DFT results

zincblende ZnSe(100) surface, terminated by a half layer of Zn over Se by r²SCAN → surface energy γ 0.60 J/m²; vs observed: ZnSe (F-43m): surface energy = 0.6 J/m² ((110) face, fracture energy, fracture experiments)
BiSb7Te12 (C2/m), (001) surface, ending in 8 Te over BiSb7 by r2SCAN+rVV10 → surface energy γ 0.16 J/m²